1. single Ag adatom on a clean TiN(111) slab terminated by Ti: rev-vdW-DF2 (remark: the program warned about an electronic state) d$_{min}$(adatom–Ti) at the lowest-energy adsorption site 2.75 Å, height above the topmost atom of the clean surface at the most stable adsorption site 2.13 Å, atoms-in-molecules (AIM) charge at the lowest-energy site -0.63 e, abs(m$_s$) of the adatom from Hirshfeld partitioning, lowest-energy adsorption site 0.08 Bohr magnetons
2. individual Si atom on the (0001) surface of Ti: DFT-PBEsol (remark: the program warned about an electronic state) d$_{min}$(adatom–Ti) at the lowest-energy adsorption site 2.45 Å, height above the topmost atom of the clean surface at the most stable adsorption site 1.54 Å, abs(m$_s$) of the adatom from Hirshfeld partitioning, lowest-energy adsorption site 0.01 Bohr magnetons